First-principles data

crystal  symmetry  theory  net magnetic moment [μB per atom]
monoclinic Cu2HgSiTe3S  Cm, #8  r2SCAN+rVV10  0.00
orthorhombic PdCu4AgAu6  Pmmm, #47  r²SCAN  0.00
trigonal AlP2O6NH3F  P3, #143  r²SCAN  0.00
trigonal Ca3LaH9  P3m1, #156  r²SCAN  0.00
orthorhombic NiRh2  Immm, #71  r²SCAN  0.56
tetragonal CaCu2O4  I4_1/a, #88  r2SCAN+U+rVV10  0.00
MnGa  Pnma  r²SCAN  0.00
monoclinic Ca10VO4(PO4)5F2  Pm, #6  r²SCAN  0.00
tetragonal V2Si3As  P4/nmm, #129  r²SCAN  0.00
orthorhombic ScNi4Si  Cccm, #66  r²SCAN  0.00
monoclinic Ba8Bi3SbSe2  C2, #5  r²SCAN  0.00
rhombohedral Al3(CN2)3N  R3, #146  r²SCAN  0.00
tetragonal RbNa2Th2Mg4P4N2F  I4/mmm, #139  r2SCAN+rVV10  0.00
Ca2MgTe3  Cmc21  r2SCAN+rVV10  0.00
Pt3In3Sn4  Im-3m  r²SCAN  0.00
TiNbTc  P3m1  r²SCAN  0.00
tetragonal HgBe3Se4  I-42m, #121  r2SCAN+rVV10  0.00
tetragonal Ba16Y7PdMo8O48  I4/mmm, #139  r2SCAN+U  0.09
cubic NaBa4B3N6  Im-3m, #229  PBEsol  0.00
triclinic Ba3(O2)4  P-1, #2  r²SCAN  0.00
orthorhombic La2Ni2Se  Cmmm, #65  r²SCAN  0.00
rhombohedral Rb2BaO2  R-3m, #166  r2SCAN+rVV10  0.00
lambda-CoO2  -  r²SCAN  0.33
trigonal B2PoF6  P3_1, #144  r2SCAN+rVV10  0.00